formula & symmetry & method & colour parameter L* & CIELAB a* & colour coordinate b* & metric chroma C*$_{ab}$ \\
\hline
BaRuSn$_3$ & No. 107 & r²SCAN & 74 & 0.00 & 5 & 5 \\